MACE-MPA-0 (machine-learned potential) gives SrPd4O8 (R-3m) a frequency of the lowest Γ-point optical mode (negative values denote imaginary frequencies) of 75.92 1/cm.
PET-OMat-S (machine-learned potential) gives La2ZnO4 (I4/mmm) a frequency of the lowest Γ-point optical mode (negative values denote imaginary frequencies) of 112.5 1/cm.
PET-OMat-S (machine-learned potential) predicts that rhombohedral Mg3Rh3In (R-3m) has a frequency of the lowest Γ-point optical mode (negative values denote imaginary frequencies) of 77.80 1/cm.
DFT (r2SCAN) gives tetragonal Li2TlSbO4 (I-42m) (in the unit cell of Li2TlAsO4) a frequency of the lowest Γ-point optical mode (negative values denote imaginary frequencies) of 65.77 1/cm, a mean electronic dielectric constant ε∞ of 4.599, a n∞ (orientational average) of 2.145 and a birefringence (ne − no) of -0.021.
DFT-PBEsol predicts that orthorhombic TaPSe (Immm) has a frequency of the lowest Γ-point optical mode (negative values denote imaginary frequencies) of 101.1 1/cm.
DFT-PBEsol predicts that rhombohedral MgSe2 (R-3m) (under biaxial strain of +2.4% in the (0001) plane) has a frequency of the lowest Γ-point optical mode (negative values denote imaginary frequencies) of 78.58 1/cm.
PET-OMat-S (machine-learned potential) gives trigonal TaCrC (P3m1) (under biaxial strain of +0.75% in the (11-20) plane) a frequency of the lowest Γ-point optical mode (negative values denote imaginary frequencies) of 163.1 1/cm.
DFT-PBEsol gives PtTe2 (P-3m1) (+1% uniaxial strain along [11-20], other dimensions held) a frequency of the lowest Γ-point optical mode (negative values denote imaginary frequencies) of 102.1 1/cm.
DFT (r2SCAN) gives full-Heusler ScCo2Sn (under biaxial strain of -1.5% in the (001) plane) a frequency of the lowest Γ-point optical mode (negative values denote imaginary frequencies) of 186.6 1/cm.
SevenNet-0 (machine-learned potential) predicts that trigonal La3Sb2Te (P-3m1) has a frequency of the lowest Γ-point optical mode (negative values denote imaginary frequencies) of 59.04 1/cm.
DFT (r2SCAN) gives epsilon-iron monosilicide a frequency of the lowest Γ-point optical mode (negative values denote imaginary frequencies) of 232.7 1/cm.
DFT-PBEsol predicts that rhombohedral SrBi2ZrO6 (R3) has a frequency of the lowest Γ-point optical mode (negative values denote imaginary frequencies) of 78.25 1/cm, a mean electronic dielectric constant ε∞ of 5.718, a n∞ (orientational average) of 2.391 and a birefringence (ne − no) of -0.088.
HSE06+D3(BJ) predicts that CdAl2S4 (R-3m) has a frequency of the lowest Γ-point optical mode (negative values denote imaginary frequencies) of 54.04 1/cm.
DFT (LDA) predicts that Ca3AlN (Pm-3m) has a frequency of the lowest Γ-point optical mode (negative values denote imaginary frequencies) of 149.2 1/cm.
hybrid DFT (HSE06) predicts that BaZn2MgSi2O8 (P-3) has a frequency of the lowest Γ-point optical mode (negative values denote imaginary frequencies) of 106.0 1/cm.
PET-MAD-S 1.6 (machine-learned potential) gives tetragonal MoAl3Cu2 (P4/mmm) a frequency of the lowest Γ-point optical mode (negative values denote imaginary frequencies) of 104.0 1/cm.
DFT-PBEsol predicts that monoclinic CaSn4Se3S2 (Cm) has a frequency of the lowest Γ-point optical mode (negative values denote imaginary frequencies) of -38.44 1/cm.
DFT-PBEsol gives tetragonal MgAg2SnS4 (P-42m) a frequency of the lowest Γ-point optical mode (negative values denote imaginary frequencies) of 20.13 1/cm.
PET-MAD-S 1.6 (machine-learned potential) gives tetragonal ScW2Si2 (P4/mbm) a frequency of the lowest Γ-point optical mode (negative values denote imaginary frequencies) of 72.06 1/cm.
rVV10 predicts that monoclinic CuC4N2H4Cl2 (C2/m) (at 6 gigapascals) has a frequency of the lowest Γ-point optical mode (negative values denote imaginary frequencies) of 115.3 1/cm.
DFT-PBEsol predicts that orthorhombic PbSn2Se3 (Immm) has a frequency of the lowest Γ-point optical mode (negative values denote imaginary frequencies) of 23.25 1/cm.
hybrid DFT (HSE06) predicts that tetragonal Mn2P (dimanganese phosphide) (I4/mcm) (+2.4% [001]/[110] shear strain) has a frequency of the lowest Γ-point optical mode (negative values denote imaginary frequencies) of 219.2 1/cm.
PBEsol+D3(BJ) gives rhombohedral BaZnAsI (R-3m) a frequency of the lowest Γ-point optical mode (negative values denote imaginary frequencies) of 27.91 1/cm.
MACE-MPA-0 (machine-learned potential) gives NiB (Cmcm) (+4.5% shear strain between [100] and [010]) a frequency of the lowest Γ-point optical mode (negative values denote imaginary frequencies) of 197.4 1/cm.